- rhombohedral TaSe (R-3m): r²SCAN+rVV10 ρλ figure of merit along the worst transport axis 260 ×10⁻¹⁶ Ω m²
- tetragonal Ti3Ru4Al (I4/mmm): r2SCAN meta-GGA ρλ figure of merit along the worst transport axis 22.7 ×10⁻¹⁶ Ω m²
- rhombohedral Ni3Pt4 (R3): r2SCAN meta-GGA ρλ figure of merit along the worst transport axis 11.1 ×10⁻¹⁶ Ω m², spin polarisation of the current 43 %
- Zr2FePt3Si4 (P-4m2): r2SCAN meta-GGA ρλ figure of merit along the worst transport axis 65.6 ×10⁻¹⁶ Ω m², spin polarisation of the current -6 %
- Bi5Rh2O12 (C2/m): r2SCAN meta-GGA ρλ figure of merit along the worst transport axis 144 ×10⁻¹⁶ Ω m²
- V4W4Mo5 (C2/m): r2SCAN meta-GGA ρλ figure of merit along the worst transport axis 10.1 ×10⁻¹⁶ Ω m²
- rhombohedral Y2Ru3Ga (R-3m): r2SCAN meta-GGA ρλ figure of merit along the worst transport axis 14.0 ×10⁻¹⁶ Ω m², spin polarisation of the current -3 %
- monoclinic AuSn2GeTe4 (P2/m): r²SCAN+rVV10 ρλ figure of merit along the worst transport axis 28.5 ×10⁻¹⁶ Ω m²
- orthorhombic Sr2Ir5Si4 (Fmmm): r2SCAN meta-GGA ρλ figure of merit along the worst transport axis 45.9 ×10⁻¹⁶ Ω m²
- orthorhombic Hf3Zn3Al (Imm2): r2SCAN meta-GGA ρλ figure of merit along the worst transport axis 44.4 ×10⁻¹⁶ Ω m²
- orthorhombic Mg2FeB6 (Pbam): r2SCAN meta-GGA ρλ figure of merit along the worst transport axis 117 ×10⁻¹⁶ Ω m²
- monoclinic HfNbS4 (P2/m): r²SCAN+rVV10 ρλ figure of merit along the worst transport axis 116 ×10⁻¹⁶ Ω m²